Calculated properties

compound, space group, theory, result
RbNaTlSe2, C2/m, r2SCAN+rVV10, Fermi-level DOS including spin-orbit effects 0.10 per eV per atom
K4Sc3PaS8, R-3m, r2SCAN, Fermi-level DOS including spin-orbit effects 0.52 per eV per atom
ScHfP2, I41/amd, r2SCAN, Fermi-level DOS including spin-orbit effects 0.34 per eV per atom; atomization energy per atom with SOC 5.77 eV/atom
CaPtGa, P-62m, r2SCAN, Fermi-level DOS including spin-orbit effects 0.46 per eV per atom
Li2MnPuSe4, P2/m, r2SCAN, Fermi-level DOS including spin-orbit effects 0.48 per eV per atom
HfCrGe, Pnma, r2SCAN, Fermi-level DOS including spin-orbit effects 0.56 per eV per atom
Pd8Zn2Bi, C2/m, r2SCAN, Fermi-level DOS including spin-orbit effects 0.35 per eV per atom
Sr2Pt7O18, P-1, r2SCAN, Fermi-level DOS including spin-orbit effects 0.26 per eV per atom
Ba2Pd5Pt5, Pmmm, r2SCAN, Fermi-level DOS including spin-orbit effects 0.66 per eV per atom
YMg2Bi2, P-3m1, r2SCAN+rVV10, Fermi-level DOS including spin-orbit effects 0.44 per eV per atom
CaAu2InAl, P4/nmm, r2SCAN, Fermi-level DOS including spin-orbit effects 0.38 per eV per atom
Y2MnIr3, R-3m, r2SCAN, Fermi-level DOS including spin-orbit effects 0.55 per eV per atom; atomization energy per atom with SOC 5.92 eV/atom
Ru2HfAl, P4/mmm, r2SCAN, Fermi-level DOS including spin-orbit effects 0.48 per eV per atom; atomization energy per atom with SOC 6.25 eV/atom
Ag2AuGa2, C2/c, r2SCAN, Fermi-level DOS including spin-orbit effects 0.27 per eV per atom
Cu3Hf3S8, R-3m, r2SCAN, Fermi-level DOS including spin-orbit effects 0.26 per eV per atom; atomization energy per atom with SOC 5.03 eV/atom
CoIrP, F-43m, r2SCAN, Fermi-level DOS including spin-orbit effects 0.35 per eV per atom; atomization energy per atom with SOC 5.26 eV/atom
Hf2Sb, I4/mmm, r2SCAN, Fermi-level DOS including spin-orbit effects 0.50 per eV per atom
WRh4Ir2, C2/m, r2SCAN, Fermi-level DOS including spin-orbit effects 0.89 per eV per atom; atomization energy per atom with SOC 6.08 eV/atom
Sc2CoAu, P4/mmm, r2SCAN, Fermi-level DOS including spin-orbit effects 0.47 per eV per atom
La2AgAu3Al4, P-4m2, r2SCAN, Fermi-level DOS including spin-orbit effects 0.53 per eV per atom
NdPdSb2, P4/nmm, r2SCAN, Fermi-level DOS including spin-orbit effects 0.62 per eV per atom
Sr2CuAtO6, I4/m, r2SCAN+U, Fermi-level DOS including spin-orbit effects 0.03 per eV per atom
W3Mo, Immm, r2SCAN, Fermi-level DOS including spin-orbit effects 0.38 per eV per atom
TiW, P4/nmm, r2SCAN, Fermi-level DOS including spin-orbit effects 0.84 per eV per atom; atomization energy per atom with SOC 6.10 eV/atom
Cs4OsH6, Im-3m, r2SCAN+rVV10, Fermi-level DOS including spin-orbit effects 0.42 per eV per atom
BaPt6Sb4, I-42m, r2SCAN, Fermi-level DOS including spin-orbit effects 0.42 per eV per atom
Y6PtTe3S2, C2/m, r2SCAN+rVV10, Fermi-level DOS including spin-orbit effects 0.33 per eV per atom
SrAuZn2Ga, Imm2, r2SCAN, Fermi-level DOS including spin-orbit effects 0.48 per eV per atom
HfNbInC, P-3m1, r2SCAN, Fermi-level DOS including spin-orbit effects 0.25 per eV per atom
PdPtGa, Pnma, r2SCAN, Fermi-level DOS including spin-orbit effects 0.43 per eV per atom
Sc2Zr3Sn4, P21/c, r2SCAN, Fermi-level DOS including spin-orbit effects 0.63 per eV per atom
Li2Au, Pnma, r2SCAN, Fermi-level DOS including spin-orbit effects 0.29 per eV per atom